When the 1/2⟨110⟩{001} edge dislocation in cubic AlAs (aluminum arsenide) (F-43m) (Burgers vector 1/2⟨110⟩, line along ⟨110⟩, glide plane (001), core structure: 5/7 ring, dipole array with cores 20 Å apart) is calculated with dielectric-dependent r2SCAN hybrid on r2SCAN geometries (remark: not checked against measurements; the crystal between the cell's cores is strongly sheared), the average dislocation energy per unit length for the aluminum and arsenic cores, core and elastic terms included is 1.168 eV/Å.
When indium on the zinc sublattice at a threading mixed dislocation with b = 1/3⟨11-23⟩ in hexagonal ZnO (zinc oxide) (P6<sub>3</sub>mc) (Burgers vector 1/3⟨11-23⟩, line along [0001], glide plane (1-100), lowest core structure found, one defect per 10.4 Å of line) is calculated with HSE06 on r2SCAN geometries (remark: not checked against measurements), the stable q (core site, E<sub>F</sub> − E<sub>V</sub> = E<sub>g</sub>/2) is 1 e and the most stable charge state in the bulk with the Fermi level at mid-gap is 1 e.
When a free-standing ZrO<sub>2</sub> slab (parent phase: polar orthorhombic Pca21, orientation: (110), cation layers: 8) (polar axis c, with 2 H2O taken up on each face per 37 Å² cell) is calculated with LDA on r2SCAN+rVV10 geometries (remark: not checked against measurements; sensitive to the arrangement of H), the unsigned vacuum potential jump ΔV<sub>vac</sub> between opposite faces is 0.01 eV.
We ran ωB97M-V//ωB97X-D3(BJ) on gaseous BCl3(NHMe2) (name: trichloro(dimethylamine)boron) (remark: not checked against measurements; the ion is at best metastable) and found that its VDE of the anion (dissociated into weakly bound fragments) is 1.83 eV.
When an O atom (neighbours Ga at 1.81 Å (which has 4 O), Zn at 1.86 Å (3 O), Zn at 2.03 Å (4 O); 3.14 Å from the defect) at an O vacancy (charge 0; the missing O was bonded to 1 In, 1 Ga and 1 Zn; nearest metals In at 1.6 Å, Ga at 1.7 Å, Zn at 2.2 Å, Zn at 3.0 Å and Ga at 3.6 Å) in amorphous InGaZnO4 (1 eV broadening, energy scale calibrated to ZnO's measured peak) is calculated with r2SCAN with a full core hole (remark: not checked against measurements; a learned potential made the glass), the O K-edge XAS peak cross-section (1st of 2 peaks) is 1.04 Mb and the cross section at the 2nd of 2 maxima in the O K-edge NEXAFS is 0.45 Mb.
We ran transition-state theory on r2SCAN+rVV10 on the reaction O-H* + MoO2Cl2 → O-MoO2Cl* + HCl at a full inhibitor layer of butyltrihydroxysilane (bound by Si(nBu)(OH)3 + H* → SiC4H11O2* + H2O; 2.8 per nm²), less one molecule per cell, on amorphous SiO2 with 4.1 OH per nm² (1.45 nm² cell, gas at 10 Pa) (remark: not checked against measurements; one patch of a glass that a learned potential made; the slab has a lower form; with estimated vibrations) and found that its lg(k<sub>des</sub>/s⁻¹) for gaseous product desorption, T = 400 °C is 12.8 and its log10 of the reaction probability per surface collision at 400 °C is -0.9.
When the reaction HfCl4 → HfCl3* + Cl* at a full inhibitor layer of 1,3-dimethylimidazol-2-ylidene (bound by IMe → C5H7N2* + ½ H2; 3.4 per nm²), less one molecule per cell, on bare Cu(111) slab (1.48 nm² cell, gas at 10 Pa) is calculated with transition-state theory on optB88-vdW//r2SCAN+rVV10 (remark: not checked against measurements; the inhibitors move aside, over an unknown barrier; with estimated vibrations), the Arrhenius activation energy of the surface reaction starting from the adsorbed state at 250 °C is 0.47 eV, the log10(k/s⁻¹) from the adsorbed state at 250 °C is 8.6, the log k<sub>b</sub> (base 10, backward reaction, s⁻¹) at 250 °C is 8.3 and the log10 of forward reaction events per site per second at 250 °C, disregarding the reverse reaction is 3.5.
We ran detailed balance with unit sticking on rev-vdW-DF2 on Al(C<sub>2</sub>H<sub>5</sub>)F<sub>2</sub> adsorbed on the Al-terminated Al<sub>3</sub>Ti(110) surface (remark: this method missed its lab check on binding energies) and found that its log10 k<sub>des</sub> (s⁻¹) at 200 °C is -1.9, its log10 k<sub>des</sub> (s⁻¹) at 300 °C is 1.5 and its log10 k<sub>des</sub> (s⁻¹) at 400 °C is 3.9.
When Al at the Σ7 symmetric tilt grain boundary of bcc Mo with boundary plane (321) and tilt axis [-111] (substituting for Mo 2.0 Å from the boundary plane, one solute atom per 0.93 nm²) is calculated with r²SCAN (remark: this method missed its lab check), the segregation energy ΔE<sub>seg</sub> from a bulk Mo substitutional site (negative if bound) is -0.10 eV.
When the SiH<sub>3</sub> adsorption complex on OH-covered amorphous HfO<sub>2</sub>, with 6.7 OH groups/nm² (coverage 0.84 per nm², intact) is calculated with r2SCAN+rVV10 (remark: not checked against measurements; one small patch, and a learned potential made the glass), the adsorption energy (negative if bound) is -0.94 eV.
When trigonal intermetallic Pd<sub>2</sub>Al<sub>3</sub> (P-3m1) (stoichiometric crystal) is calculated with PBEsol + transition-state theory with r2SCAN vibrations (remark: the same calculation in r2SCAN missed its lab check on diffusion in compounds; a lower path may exist), the local Arrhenius slope −k<sub>B</sub> ∂ln D/∂(1/T) at 300 °C for net-transport, non-tracer D of Al along c is 0.92 eV, the log10 D_Al (cm²/s) at 100 °C, ∥ c, net transport, not tracer is -13.7, the log10 D_Al (cm²/s) at 300 °C, ∥ c, net transport, not tracer is -9.3 and the log10 D_Al (cm²/s) at 400 °C, ∥ c, net transport, not tracer is -8.1.
When breakdown of OCCHCO already adsorbed on cobalt (0001) into CHCO* and CO* is calculated with rev-vdW-DF2 (remark: this method missed its lab check), the reaction barrier measured from the adsorbed reactant is 0.45 eV.
When the calcium–niobium neutral-atom pair in isolation (lowest electronic state found, classical scattering by the repulsive part of the potential, by centre-of-mass energy) is calculated with scalar-relativistic CCSD(T) (remark: not checked against measurements; less sure, as one determinant describes the pair poorly), the transport cross section at 100 eV is 4.09 Å², the transport cross section at 300 eV is 2.48 Å² and the transport cross section at 1000 eV is 1.30 Å².
When an O atom (bonded to 3 In at 2.06 to 2.11 Å) in amorphous In-Ga-Zn-O (In:Ga:Zn = 10:1:1) (defect-free, quenched sample 2) is calculated with r2SCAN with semicore states (remark: such values missed their lab check; a learned potential made the glass), the C_Q(¹⁷O) is 6.13 MHz.
We ran RPBE on near-interface oxygen vacancy in a-SiO<sub>2</sub>/a-InGaZnO<sub>4</sub> (0.8 Å into the amorphous InGaZnO4 from interface 1, total charge 0, reaction: among the atoms of the O vacancy + H2, a step that breaks Ga-H, In-O, In-O, In-Si and O-H and forms Ga-H, In-O, In-O and Si-H) (remark: one path at one site in one model; a more direct path may be much lower; not checked against measurements) and found that its forward reaction barrier is 1.14 eV and its activation energy for the reverse reaction, E<sub>a</sub>,r is 1.24 eV.
We ran LDA on the polar Pca2₁ phase of Hf<sub>0.5</sub>Zr<sub>0.5</sub>O<sub>2</sub> with 3.12 cat.% Mg and compensating vacancies on 1.56% of O sites ((111) film at -3% biaxial strain, one quasi-random Zr16Hf15MgO63 cell) (remark: not checked against measurements) and found that its mean static k value at fixed strain is 22.4, its static relative permittivity ε<sub>r</sub> along the film normal at constant strain is 23.9, its tr(ε<sub>∞</sub>)/3 is 5.27, its clamped static relative permittivity along a (long axis) is 18.7, its low-frequency dielectric constant along [010], clamped cell is 22.8 and its static relative permittivity ε<sub>r</sub> along the polar c-axis at constant strain is 25.6.
When the gas-phase dissociative ionization e⁻ + SnF(NH2)3 → Sn(NH2)3 + F⁺ + 2 e⁻ is calculated with ωB97M-V//ωB97X-D3(BJ) (remark: not checked against measurements), the thermochemical reaction threshold ΔE(0 K) is 22.46 eV.
When gaseous AlCl2(NMe2) (name: dichloro(dimethylamido)aluminium) is calculated with ωB97M-V without VV10//ωB97X-D3(BJ), the μ is 2.24 D.
When an adsorbed layer of NH on Si-terminated C54-TiSi<sub>2</sub>(111) (1.36 nm² cell) is calculated with rev-vdW-DF2 (remark: the surface itself rearranges; a forced packing, past saturation), the Φ at 16.9 adsorbates per nm² is 3.89 eV and the average net Bader charge on each adsorbate at 16.9 nm^-2 is -1.41 e.
When gaseous InEt(hmds) (name: (bis(trimethylsilyl)amido)(ethyl)indium) is calculated with B2GP-PLYP-D3(BJ)//ωB97X-D3(BJ) (remark: not checked against measurements), the vertical ionisation energy (VIE) is 6.64 eV, the IP_ad is 5.56 eV, the vertical electron affinity EA_v is 1.22 eV, the electron affinity (adiabatic) is 1.88 eV and the vertical electron detachment energy of the anion is 2.24 eV.
We ran ωB97M-V/SMD//B3LYP-D4 on the aqueous reaction Si(CH3)3(NHSi(OH)3) + H3PO4 → Si(CH3)3(NH2) + Si(OH)3(OP(O)(OH)2) (undissociated molecules at 1 mol/L in pure water, no explicit solvent) (remark: checked against only a few measurements) and found that its ΔG<sub>rxn</sub> at 25 °C is -27.8 kJ mol⁻¹ and its E<sub>el</sub>(products) − E<sub>el</sub>(reactants) is -28.5 kJ mol⁻¹.
When tetragonal SrAuSi<sub>3</sub> (strontium gold silicide) (I4mm) (r2SCAN structure) is calculated with LAK + Boltzmann transport with a constant mean free path (remark: the same calculation in r2SCAN missed its lab check; so anisotropic that a polycrystal's value can lie far from the mean), the n<sub>H</sub>(295 K) from the magnitude of the mean Hall coefficient is 0.801 ×10²² cm⁻³ and the μ<sub>Hall</sub>/ℓ (T = 295 K, MFP ℓ in nm) is 4.22 cm²/(V s).
When a metal with a share of the trapped electrons at interstitial H (charge -1; with two electrons trapped on metals) in a-InGaO (In:Ga = 3:1) is calculated with HSE06 ΔSCF on r2SCAN geometries (remark: not checked against measurements; a learned potential made the glass; without the cell's charged background, about 0.2 eV higher per unit of positive charge; most sites may ionize in a larger cell; some sites aren't minima in HSE06; some sites include a lasting rearrangement of the glass; most sites are probably less stable than at charge +1), the mean In 3d core-level binding-energy shift over 25 In sites (relative to the In mean in the defect-free film) is -0.55 eV, the minimum In 3d core-level shift (CLS) across 25 In sites, referenced to the mean In binding energy in the defect-free film is -1.05 eV, the highest In 3d core-level shift among 25 In sites, relative to the mean In 3d binding energy of the defect-free film is -0.10 eV, the In 3d ⟨ΔE<sub>b</sub>⟩ over the 5 sites with bonds to 3 O (zero at the mean In binding energy of the film without defects) is -0.50 eV, the In 3d ⟨ΔE<sub>b</sub>⟩ over the 13 sites with bonds to 4 O (zero at the mean In binding energy of the film without defects) is -0.50 eV and the In 3d ⟨ΔE<sub>b</sub>⟩ over the 7 sites with bonds to 5 O (zero at the mean In binding energy of the film without defects) is -0.67 eV.
We ran RPBE//r2SCAN+rVV10 on the etch step F2(g) → F (on a further Si and a further Si) + F (on the site's neighbour Si), with the surface's Si-Si parted (the first reaction of F2 near the Si-Si dimer bond of (*Si)2(*SiF)SiF; biaxially strained by -2%) on F/Si(100)-(2×1) with F-Si-Si-F dimers (1.14 nm² cell) (remark: not checked against measurements) and found that its ΔE<sub>ads</sub> prior to reaction (< 0 when bound) is 0.11 eV and its ΔE<sub>rxn</sub> from isolated reactants to product is -5.63 eV.